Within GGA-PBEsol, tetragonal tantalum cobalt germanide TaCo4Ge6 (space group I-42m, #121) is found to have a formation energy of -0.21 eV/atom. Within GGA-PBEsol, PtV2Ge4 (space group R-3m) (remark: doubtful: it relaxed to a cell whose proportions differ from the given one's by over 8%) is found to have a formation energy of -0.17 eV/atom.